DFT results

r2SCAN+SOC gives AuBa$_2$ (P$\bar{3}$m1) a density of states within about 0.4 eV of the Fermi level of 0.851 states/eV per atom. MACE-MPA-0 (machine-learned potential) predicts that AgPd$_2$Sr$_2$ (Immm) has a volume of 25.3 Å³ per atom. r2SCAN+rVV10 gives AlBN2 (Cm) (-1.5% biaxial strain in the (001) plane) a lattice constant a of 5.549 Å, a lattice constant b of 2.670 Å, a lattice constant c of 4.832 Å, a density of 3.140 g/cm³, a mean distance to the nearest neighbour of 1.576 Å and a shortest distance from N to its first shell of neighbours of 1.493 Å. MACE-MPA-0+D3(BJ) (machine-learned potential) predicts that CsLiCdTe2 (I-4m2) has a shear modulus (Hill average) of 10.90 GPa, a Young's modulus (Hill average) of 27.46 GPa, an elastic constant C11 of 39.34 GPa, an elastic constant C12 of 10.34 GPa, an elastic constant C13 of 11.55 GPa and an elastic constant C33 of 27.74 GPa. PBEsol gives CuSeTeY (R$\bar{3}$m) a lowest optical phonon at the zone centre (negative if imaginary) of 14.80 cm⁻¹. HSE06 predicts that MgO$_2$ (Pnnm) has a highest zone-centre vibration of the computed cell of 1000 cm⁻¹. PBEsol predicts that MgZn3Si4As8 (P1) has a lowest optical phonon at the zone centre (negative if imaginary) of 55.76 cm⁻¹. PBEsol gives SrAgO2 (P4/mmm) (+0.8% uniaxial strain along [001]) a density of states within about 0.2 eV of the Fermi level of 0.156 states/eV per atom, a mean Fermi velocity of 8.207 10⁵ m/s, an energy relative to the unstrained cell of 0.382 meV/atom and a uniaxial stress, positive in tension of 1.049 GPa. LDA predicts that CuHfSc$_2$ (P4/mmm) has a volume of 18.5 Å³ per atom. r2SCAN+D3(BJ) gives Br$_6$TiY (R3) a highest zone-centre vibration of the computed cell of 266.3 cm⁻¹ and a largest spin moment on one atom of 0.924 μB. PET-MAD-S 1.6 (machine-learned potential) predicts that V2In (I4/mmm) (-1% biaxial strain in the (001) plane) has an energy relative to the unstrained cell of 1.960 meV/atom and a mean in-plane stress, positive in tension of -1.990 GPa. PBEsol gives AsIn$_6$NP$_4$ (R3) (-1% biaxial strain in the (0001) plane) a volume of 23.4 Å³ per atom.